Crystal & Symmetry & System & Functional & Remark & Result & lab value \\
\hline
olivine FeMnO$_4$Si & - & temperature: 300 & Boltzmann equation in r2SCAN+U & without scattering by spins & average lattice thermal conductivity at room temperature (r2SCAN+U) 3.61 W/(m K); κ$_{lat}$ along the lowest-conductivity axis (T = 300 K, BTE, r²SCAN+U) 2.22 W/(m K); κ$_{lat}$ anisotropy ratio (max/min) at room temperature from BTE calculations using r2SCAN with a Hubbard U correction 2.00 & - \\
galaxite (Al$_2$MnO$_4$) & - & temperature: 300 & Boltzmann equation in r2SCAN+U & without scattering by spins & average lattice thermal conductivity at room temperature (r2SCAN+U) 18.79 W/(m K); κ$_{lat}$ along the lowest-conductivity axis (T = 300 K, BTE, r²SCAN+U) 18.79 W/(m K); κ$_{lat}$ anisotropy ratio (max/min) at room temperature from BTE calculations using r2SCAN with a Hubbard U correction 1.00 & - \\
MnO$_4$V & Pnma & temperature: 300 & Boltzmann equation in r2SCAN+U & without scattering by spins & average lattice thermal conductivity at room temperature (r2SCAN+U) 4.86 W/(m K); κ$_{lat}$ along the lowest-conductivity axis (T = 300 K, BTE, r²SCAN+U) 4.44 W/(m K); κ$_{lat}$ anisotropy ratio (max/min) at room temperature from BTE calculations using r2SCAN with a Hubbard U correction 1.14 & - \\
MnO$_4$Sr$_2$ & I4/mmm & temperature: 300 & Boltzmann equation in r2SCAN+U & without scattering by spins & average lattice thermal conductivity at room temperature (r2SCAN+U) 10.45 W/(m K); κ$_{lat}$ along the lowest-conductivity axis (T = 300 K, BTE, r²SCAN+U) 7.72 W/(m K); κ$_{lat}$ anisotropy ratio (max/min) at room temperature from BTE calculations using r2SCAN with a Hubbard U correction 1.53 & - \\
CaFe$_3$O$_5$ & Cmcm & temperature: 300 & Boltzmann equation in r2SCAN+U & without scattering by spins & average lattice thermal conductivity at room temperature (r2SCAN+U) 5.82 W/(m K); κ$_{lat}$ along the lowest-conductivity axis (T = 300 K, BTE, r²SCAN+U) 4.61 W/(m K); κ$_{lat}$ anisotropy ratio (max/min) at room temperature from BTE calculations using r2SCAN with a Hubbard U correction 1.62 & - \\
monoclinic trirutile CrO$_6$Ta$_2$ & - & temperature: 300 & Boltzmann equation in r2SCAN+U & without scattering by spins & average lattice thermal conductivity at room temperature (r2SCAN+U) 3.96 W/(m K); κ$_{lat}$ along the lowest-conductivity axis (T = 300 K, BTE, r²SCAN+U) 3.24 W/(m K); κ$_{lat}$ anisotropy ratio (max/min) at room temperature from BTE calculations using r2SCAN with a Hubbard U correction 1.36 & - \\
Fe$_2$NiO$_4$ & P4$_1$22 & temperature: 300 & Boltzmann equation in r2SCAN+U & without scattering by spins & average lattice thermal conductivity at room temperature (r2SCAN+U) 27.0 W/(m K); κ$_{lat}$ along the lowest-conductivity axis (T = 300 K, BTE, r²SCAN+U) 26.34 W/(m K); κ$_{lat}$ anisotropy ratio (max/min) at room temperature from BTE calculations using r2SCAN with a Hubbard U correction 1.08 & Fe2NiO4 (inverse spinel, Fd-3m): thermal conductivity = 3.8 W/(m K) (298 K, approximate value) \\
Cu5O2(AsO4)2 & P-1 & temperature: 300 & Boltzmann equation in r2SCAN+U & without scattering by spins & average lattice thermal conductivity at room temperature (r2SCAN+U) 2.45 W/(m K); κ$_{lat}$ along the lowest-conductivity axis (T = 300 K, BTE, r²SCAN+U) 1.59 W/(m K); κ$_{lat}$ anisotropy ratio (max/min) at room temperature from BTE calculations using r2SCAN with a Hubbard U correction 2.31 & - \\
GaO$_4$V & Cmcm & temperature: 300 & Boltzmann equation in r2SCAN+U & - & average lattice thermal conductivity at room temperature (r2SCAN+U) 12.68 W/(m K); κ$_{lat}$ along the lowest-conductivity axis (T = 300 K, BTE, r²SCAN+U) 11.05 W/(m K); κ$_{lat}$ anisotropy ratio (max/min) at room temperature from BTE calculations using r2SCAN with a Hubbard U correction 1.37; average frequency-normalised phonon broadening at room temperature from r2SCAN+U Boltzmann transport calculations 1.65 %; proportion of κ$_{lat}$ due to intermode phonon tunnelling at room temperature (Boltzmann transport, r²SCAN+U) 2.75 % & - \\
MnO$_6$Pd$_3$ & P2/m & temperature: 300 & Boltzmann equation in r2SCAN+U & without scattering by electrons or spins; metallic, and in good metals electrons carry most of the heat; the lattice part leaves out scattering by electrons, so may be too high & average lattice thermal conductivity at room temperature (r2SCAN+U) 24.53 W/(m K); κ$_{lat}$ along the lowest-conductivity axis (T = 300 K, BTE, r²SCAN+U) 12.66 W/(m K); κ$_{lat}$ anisotropy ratio (max/min) at room temperature from BTE calculations using r2SCAN with a Hubbard U correction 3.02 & - \\
CuO$_8$P$_2$Pb$_2$ & P$\bar{1}$ & temperature: 300 & Boltzmann equation in r2SCAN+U & without scattering by spins & average lattice thermal conductivity at room temperature (r2SCAN+U) 1.33 W/(m K); κ$_{lat}$ along the lowest-conductivity axis (T = 300 K, BTE, r²SCAN+U) 1.07 W/(m K); κ$_{lat}$ anisotropy ratio (max/min) at room temperature from BTE calculations using r2SCAN with a Hubbard U correction 1.70 & - \\
FeGe$_2$MgO$_6$ & C2/c & temperature: 300 & Boltzmann equation in r2SCAN+U & without scattering by spins & average lattice thermal conductivity at room temperature (r2SCAN+U) 8.82 W/(m K); κ$_{lat}$ along the lowest-conductivity axis (T = 300 K, BTE, r²SCAN+U) 6.85 W/(m K); κ$_{lat}$ anisotropy ratio (max/min) at room temperature from BTE calculations using r2SCAN with a Hubbard U correction 1.81 & - \\
LiNiO$_4$V & P4$_3$22 & temperature: 300 & Boltzmann equation in r2SCAN+U & without scattering by spins & average lattice thermal conductivity at room temperature (r2SCAN+U) 6.49 W/(m K); κ$_{lat}$ along the lowest-conductivity axis (T = 300 K, BTE, r²SCAN+U) 6.39 W/(m K); κ$_{lat}$ anisotropy ratio (max/min) at room temperature from BTE calculations using r2SCAN with a Hubbard U correction 1.05 & - \\
LaMoO$_3$ & Pnma & temperature: 300 & Boltzmann equation in r2SCAN+U & without scattering by spins & average lattice thermal conductivity at room temperature (r2SCAN+U) 5.20 W/(m K); κ$_{lat}$ along the lowest-conductivity axis (T = 300 K, BTE, r²SCAN+U) 4.95 W/(m K); κ$_{lat}$ anisotropy ratio (max/min) at room temperature from BTE calculations using r2SCAN with a Hubbard U correction 1.08 & - \\
TmVO4 & I41/amd & temperature: 300 & Boltzmann equation in r2SCAN+U & - & average lattice thermal conductivity at room temperature (r2SCAN+U) 7.42 W/(m K); κ$_{lat}$ along the lowest-conductivity axis (T = 300 K, BTE, r²SCAN+U) 6.95 W/(m K); κ$_{lat}$ anisotropy ratio (max/min) at room temperature from BTE calculations using r2SCAN with a Hubbard U correction 1.21; average frequency-normalised phonon broadening at room temperature from r2SCAN+U Boltzmann transport calculations 2.21 %; proportion of κ$_{lat}$ due to intermode phonon tunnelling at room temperature (Boltzmann transport, r²SCAN+U) 4.94 % & - \\
LiNi$_4$O$_8$ & C2/m & temperature: 300 & Boltzmann equation in r2SCAN+U & without scattering by spins & average lattice thermal conductivity at room temperature (r2SCAN+U) 7.38 W/(m K); κ$_{lat}$ along the lowest-conductivity axis (T = 300 K, BTE, r²SCAN+U) 0.62 W/(m K); κ$_{lat}$ anisotropy ratio (max/min) at room temperature from BTE calculations using r2SCAN with a Hubbard U correction 17.66 & - \\
CeK$_2$MnO$_4$ & P2/c & temperature: 300 & Boltzmann equation in r2SCAN+U & without scattering by spins & average lattice thermal conductivity at room temperature (r2SCAN+U) 1.72 W/(m K); κ$_{lat}$ along the lowest-conductivity axis (T = 300 K, BTE, r²SCAN+U) 1.54 W/(m K); κ$_{lat}$ anisotropy ratio (max/min) at room temperature from BTE calculations using r2SCAN with a Hubbard U correction 1.26 & - \\
FeO$_4$Sb & Cmmm & temperature: 300 & Boltzmann equation in r2SCAN+U & without scattering by spins & average lattice thermal conductivity at room temperature (r2SCAN+U) 29.44 W/(m K); κ$_{lat}$ along the lowest-conductivity axis (T = 300 K, BTE, r²SCAN+U) 18.61 W/(m K); κ$_{lat}$ anisotropy ratio (max/min) at room temperature from BTE calculations using r2SCAN with a Hubbard U correction 2.27 & - \\
FeIrO$_4$ & P2/c & temperature: 300 & Boltzmann equation in r2SCAN+U & without scattering by electrons or spins; metallic, and in good metals electrons carry most of the heat; the lattice part leaves out scattering by electrons, so may be too high & average lattice thermal conductivity at room temperature (r2SCAN+U) 13.49 W/(m K); κ$_{lat}$ along the lowest-conductivity axis (T = 300 K, BTE, r²SCAN+U) 11.50 W/(m K); κ$_{lat}$ anisotropy ratio (max/min) at room temperature from BTE calculations using r2SCAN with a Hubbard U correction 1.49 & - \\